DFT results

At the PBEsol level, SrCaAl4Si4 (space group P2/m) (remark: doubtful) shows a near-Fermi-level density of states (DOS, window half-width ≈ 0.2 eV) of 0.116 states/eV per atom.